First-principles data

Formula & Symmetry & System & Theory & Result \\
\hline
Ti$_{2}$InN MAX phase & - & - & phonons alone in r2SCAN, at 300 K & electron λ$_{mfp}$ (300 K, r2SCAN, any SOC correction applied) 6.5 nm; ρ$_{ph}$(300 K) 33.76 μΩ-cm \\
Ca4NiO6 & R-3c & temperature: 300, mass of: Ni, mass: 106.4 & Boltzmann equation in r2SCAN, with Ni's mass set to 106.4 & κ$_{l}$,avg (300 K, BTE, r2SCAN, mass of one element modified) 5.03 W/(m·K); r2SCAN Boltzmann-transport lattice thermal conductivity κ$_{l}$ along the best-conducting direction at 300 K after mass substitution on one element 5.65 W/(m·K); lattice thermal conductivity along the least conductive direction at 300 K (BTE, r2SCAN, one element's atomic mass modified) 4.71 W/(m·K); ratio of κ$_{ph}$ along the most conductive direction to that along the least conductive at 300 K with one element assigned a different mass (Boltzmann transport, r²SCAN meta-GGA) 1.20; mean phonon thermal conductivity of the isotopically pure crystal at 300 K from the Boltzmann transport equation in r2SCAN, with the mass of one element altered 5.07 W/(m·K); average frequency-normalised phonon broadening at 300 K from Boltzmann transport in r2SCAN with a modified mass for one element 1.61 % \\